DFT results

| Formula | Symmetry | Case | Method | Result |
|---|---|---|---|---|
| PdSe$_2$ (palladium selenide) | Pa-3, #205 | magnesium incorporated on the palladium sublattice (MgPd), 1 in 8 | rev-vdW-DF2 | DOS near E$_F$ (about ±0.4 eV) 0.549 states/eV per atom |
| L12 FePd$_3$ | - | gold incorporated on the iron sublattice (AuFe), 1 in 8 | r2SCAN | DOS near E$_F$ (about ±0.4 eV) 0.734 states/eV per atom; DOS spin polarization near E$_F$ -40.31 %; net μ$_{spin}$ per cell 30.83 μ_B; max. atomic spin moment m$_s$ 3.503 μ_B |
| PtCu5 | P4/mmm | - | r2SCAN | DOS near E$_F$ (about ±0.4 eV) 0.349 states/eV per atom |
| TiPd3Zn2 | P4/mmm | - | optPBE-vdW | DOS near E$_F$ (about ±0.4 eV) 0.551 states/eV per atom; DOS spin polarization near E$_F$ 2.57 %; max. atomic spin moment m$_s$ 0.370 μ_B |
| intermetallic Ag$_2$Zn$_7$ | P-31m, #162 | - | r2SCAN | DOS near E$_F$ (about ±0.4 eV) 0.276 states/eV per atom |
| Ti$_4$C$_2$GeSn | P-6m2, #187 | magnesium incorporated on the tin sublattice (MgSn), 1 in 4 | LDA | DOS near E$_F$ (about ±0.4 eV) 0.426 states/eV per atom |
| AgF$_3$ (silver fluoride) | Im-3, #204 | oxygen incorporated on the fluorine sublattice (OF), 1 in 24 | HSE06 | DOS near E$_F$ (about ±0.4 eV) 0.196 states/eV per atom |
| V2WTa2C5 | R3m | - | HSE06 | DOS near E$_F$ (about ±0.4 eV) 0.368 states/eV per atom |
| intermetallic Ti$_2$ZnAl | P4/mmm, #123 | - | r2SCAN | DOS near E$_F$ (about ±0.4 eV) 0.879 states/eV per atom |
| intermetallic TiCu$_3$Zn$_4$ | P4/mmm, #123 | - | BEEF-vdW | DOS near E$_F$ (about ±0.4 eV) 0.498 states/eV per atom |
| intermetallic NbRuIr$_2$ | P4/mmm, #123 | nickel incorporated on the iridium sublattice (NiIr), 1 in 16 | HSE06 | DOS near E$_F$ (about ±0.4 eV) 0.459 states/eV per atom |
| LaYPS | R3m, #160 | - | LDA | DOS near E$_F$ (about ±0.4 eV) 0.366 states/eV per atom |
| WTiC$_2$ (tungsten titanium carbide) | Pmm2, #25 | tantalum incorporated on the titanium sublattice (TaTi), 1 in 8 | PBEsol | DOS near E$_F$ (about ±0.4 eV) 0.739 states/eV per atom |
| intermetallic MgNbGa$_2$ | P4/mmm, #123 | neutral magnesium vacancy (VMg), 32-atom cell | optPBE-vdW | DOS near E$_F$ (about ±0.4 eV) 0.513 states/eV per atom |
| Ti$_4$NbC$_4$ (titanium niobium carbide) | I4/m, #87 | silicon incorporated on the carbon sublattice (SiC), 1 in 16 | r2SCAN | DOS near E$_F$ (about ±0.4 eV) 0.370 states/eV per atom |
| intermetallic PdAu$_9$Ag$_2$ | P4/mmm, #123 | - | HSE06 | DOS near E$_F$ (about ±0.4 eV) 0.224 states/eV per atom |
| Zr$_4$CuN$_2$ (zirconium copper nitride) | P2$_1$/m, #11 | - | HISS | DOS near E$_F$ (about ±0.4 eV) 0.298 states/eV per atom |
| intermetallic Mg$_2$Sc$_3$Ni$_3$ | P6$_3$/mcm, #193 | manganese incorporated on the nickel sublattice (MnNi), 1 in 12 | PBEsol | DOS near E$_F$ (about ±0.4 eV) 0.843 states/eV per atom; DOS spin polarization near E$_F$ -6.10 %; net μ$_{spin}$ per cell 2.069 μ_B; max. atomic spin moment m$_s$ 2.673 μ_B |
| intermetallic MoAl$_{12}$ | Im-3, #204 | - | HSE06 | DOS near E$_F$ (about ±0.4 eV) 0.249 states/eV per atom |
| NbWMn4 | F-43m | - | r2SCAN | DOS near E$_F$ (about ±0.4 eV) 0.995 states/eV per atom; DOS spin polarization near E$_F$ 37.82 %; max. atomic spin moment m$_s$ 1.896 μ_B |
| CoAl2F9 | P-3m1 | neutral Al vacancy, 36-atom cell | r2SCAN | DOS near E$_F$ (about ±0.4 eV) 0.276 states/eV per atom; DOS spin polarization near E$_F$ -88.86 %; net μ$_{spin}$ per cell 15 μ_B; max. atomic spin moment m$_s$ 3.342 μ_B |
| TaPtCuZn | F-43m | - | PBEsol | DOS near E$_F$ (about ±0.4 eV) 0.393 states/eV per atom |
| MnSe (manganese selenide) | P4/nmm, #129 | bismuth incorporated on the manganese sublattice (BiMn), 1 in 16 | r2SCAN+rVV10 | DOS near E$_F$ (about ±0.4 eV) 0.091 states/eV per atom; DOS spin polarization near E$_F$ -82.07 %; net μ$_{spin}$ per cell 4 μ_B; max. atomic spin moment m$_s$ 4.126 μ_B |
| TaSe$_2$ (tantalum selenide) | P-6m2, #187 | arsenic incorporated on the selenium sublattice (AsSe) (site 3 of 4), 1 in 24 | HISS | DOS near E$_F$ (about ±0.4 eV) 0.525 states/eV per atom |